GaAs, vacancy–Si defect pair (V(Ga)–Si(Ga)), charge -1, spin 1/2, about C1 symmetry, nucleus: As with 3 Ga at 2.42 to 2.46 Å, 3.6 Å from the atom with the most spin
functional: hybrid DFT (HSE06)
remark: the isotropic part lacks core polarization; in a test radical the isotropic part was over 25% off the all-electron value
principal HFCC A(⁷⁵As), smallest in magnitude: 169 MHz
arsenic-75 hyperfine tensor eigenvalue with the middle absolute value: 171 MHz
principal HFCC A(⁷⁵As), greatest in magnitude: 263 MHz